Al₃GaN₃P (space group #8) by DFT-r2SCAN -> d_min(P–first shell) 2.200 Å, distance from phosphorus to the furthest atom in its first coordination sphere 2.242 Å